Crystal	Symmetry	Theory	Atomic volume [Å^3/atom]
Pb3SnTe4	P4/mmm	r2SCAN+rVV10	33.6